{"compound": "ZnTbPO", "space_group": "P4/nmm, No. 129", "method": "HSE", "remark": "4f levels left out", "calculated band gap Eg [eV]": 2.0}
{"compound": "ZrCa4N4", "space_group": "P-1, No. 2", "method": "HSE", "calculated band gap Eg [eV]": 2.2}
{"compound": "Nb3NaO8", "space_group": "P2_1/c, No. 14", "method": "HSE", "calculated band gap Eg [eV]": 4.6}
{"compound": "BiLa3O7", "space_group": "Cmcm, No. 63", "method": "DD-RSH-CAM with spin-orbit coupling", "calculated band gap Eg [eV]": 3.8}
{"compound": "CoBa3O5", "space_group": "I4/mcm, No. 140", "method": "HSE", "calculated band gap Eg [eV]": 2.1}
{"compound": "Hf4Ca3SrO12", "space_group": "Pm, No. 6", "method": "r²SCANh", "calculated band gap Eg [eV]": 5.9}
{"compound": "BiNbO4", "space_group": "Pbcn", "experiment": "BiNbO4 (phase not stated): band gap = 2.6 eV", "method": "HSE", "calculated band gap Eg [eV]": 3.6}
{"compound": "GaCaON", "space_group": "Pca2_1, No. 29", "method": "HSE", "calculated band gap Eg [eV]": 3.1}
{"compound": "YSb3Se6", "space_group": "P2_1/m, No. 11", "method": "HSE", "calculated band gap Eg [eV]": 1.2}
{"compound": "orthorhombic CdCu2GeS4", "experiment": "band gap = 2.05 eV (orthorhombic)", "method": "HSE", "calculated band gap Eg [eV]": 1.7}
{"compound": "PN5S3F2", "space_group": "R3m", "method": "r²SCAN+rVV10", "calculated band gap Eg [eV]": 2.7}
{"compound": "Ag2P3", "space_group": "C2/m, No. 12", "method": "DD-r²SCANH with spin-orbit coupling", "calculated band gap Eg [eV]": 1.0}